Ge-site-doped SiGe (F-43m) with 2.2×10²⁰ In atoms per cm³ (0.926% of that sublattice), ordered alloy, periodic array of neutral dopants, at the undoped r2SCAN lattice, no spin-orbit coupling | r²SCAN (remark: not checked against measurements) | zone-folding-corrected Fermi velocity ratio v_F(doped)/v_F(undoped band) 0.96 | unfolded spectral weight at the Fermi wave vector k_F 85 % | proportion of the band's wavefunction weight on In sites at E = E_F 3.4 % | wavefunction weight of the undoped band on the replaced atom at k_F 0.6 %
silicon (space group Fd-3m) substitutionally doped with carbon to 7.7×10²⁰ atoms/cm³ (1.56 atomic percent), periodic array of neutral dopants, at the undoped r2SCAN lattice, no spin-orbit coupling | HSE06 on r²SCAN geometries (remark: not checked against measurements) | zone-folding-corrected conduction-band group velocity relative to the undoped band's, at the Fermi level that one electron per dopant would give 0.96 | unfolded CB spectral weight at E_F assuming 1 e⁻ per dopant 90 % | fraction of conduction-band weight on carbon at the level one electron per dopant would fill to 2.3 % | fraction of the conduction band on the replaced host atom prior to doping, at the filling level for one electron per dopant 1.6 %
R3m InGaZnO₄ with 11.1% of the In atoms replaced by Sn (1.4×10²¹ cm⁻³), crystal with Ga and Zn in separate layers, periodic array of neutral dopants, at the undoped r2SCAN lattice, no spin-orbit coupling | TASK on r²SCAN geometries (remark: not checked against measurements) | zone-folding-corrected Fermi velocity ratio v_F(doped)/v_F(undoped band) 0.99 | unfolded spectral weight at the Fermi wave vector k_F 96 % | proportion of the band's wavefunction weight on Sn sites at E = E_F 5.8 % | wavefunction weight of the undoped band on the replaced atom at k_F 2.8 %
R3m InGaZnO₄ with 25% of the Ga atoms replaced by Hf (3.1×10²¹ cm⁻³), crystal with Ga and Zn in separate layers, periodic array of neutral dopants, at the undoped r2SCAN lattice, no spin-orbit coupling | HSE06 on r²SCAN geometries (remark: not checked against measurements) | zone-folding-corrected Fermi velocity ratio v_F(doped)/v_F(undoped band) 1.06 | unfolded spectral weight at the Fermi wave vector k_F 94 % | proportion of the band's wavefunction weight on Hf sites at E = E_F 2.0 % | wavefunction weight of the undoped band on the replaced atom at k_F 4.3 %